Simulation summary

formula  symmetry  case  method  remark  result
WNi₇  P6̄m2  -  SOGGA11  -  formation energy per atom 0.00 eV atom⁻¹
Cr₃FeAl₄  P4/mmm  -  MACE-MPA-0 (machine-learned potential)  not the ground state  formation energy per atom -0.07 eV atom⁻¹
Co2CuIn2  I4/mmm  -1.2% uniaxial strain along [100]  PBEsol  -  mean atomic volume 14.6 Å^3/atom
Mn₃WO₆  R3̄  -0.5% uniaxial strain along [11-20]  PBEsol  not the ground state; doubtful: the gap is so narrow that the bands may be inverted  direction-averaged hole mass mh (harmonic mean) 1.913 m_0
TiNiZn₄Cd₂  P4/mmm  -  MACE-MPA-0 (machine-learned potential)  doubtful: it relaxed to a cell whose proportions differ from the given one's by over 8%; without LO-TO splitting  top zone-centre optical mode 221 cm^-1
Al7N2P2As3  Cm  -  r2SCAN+rVV10  doubtful  CBM effective mass 0.31 m_0
AgSbO₂  Pma2  -  MACE-MPA-0+D3(BJ) (machine-learned potential)  -  formation energy per atom -0.94 eV atom⁻¹
SmRhP  I4₁md  on the lattice of LaRhP  PBEsol  -  mean density of states in a window of roughly ±0.2 eV centred on EF 3.517 states/eV per atom; degree of spin polarisation around EF 83.18 %; largest on-site spin moment 5.476 Bohr magnetons
ZrTe2  P63/mmc  -  rev-vdW-DF2  doubtful: the average over energy may be far from the value at the Fermi level itself, and can even change the other way  mean density of states in a window of roughly ±0.2 eV centred on EF 0.375 states/eV per atom
Sb₇O₅F₁₁  C2  -  HSE06  -  calculated direct gap Eg,dir 4.837 eV
Pd₆Te₅S  R32  -  PBEsol  doubtful: the cell is unstable against strain in DFT  elastic constant C11 121.0 GPa; elastic constant C12 146.8 GPa; elastic constant C13 90.35 GPa; elastic constant C33 177.5 GPa; elastic constant C44 14.43 GPa
CuZnGaSe₃  Cm  Cm order with 57% unlike pairs  PBEsol  -  formation energy per atom -0.49 eV atom⁻¹
Sc6AlN7  I4/mmm  at 6 GPa  r2SCAN  -  relative volume variation -2.613 %
Sc₃Ru₄Zn  R3̄m  -  PET-OMat-S (machine-learned potential)  -  mean atomic volume 15.8 Å^3/atom
Sc4PtAg2Ga  R-3m  -  HSE06  -  formation energy per atom -0.70 eV atom⁻¹
C₃NH₅Cl  -  two-dimensional crystal  PBEsol  -  EA 2.53 eV